[r²SCAN with semicore states] underdense amorphous InGaZnO₄ of density 5.53 g/cm³, O atom (bonded to 2 Ga and 1 Zn at 1.79 to 1.98 Å), quenched sample no. 8, free of defects (remark: such values missed their lab check; a learned potential made the glass; the sign means little, as η is near 1): ¹⁷O quadrupolar coupling constant C_Q = -4.16 MHz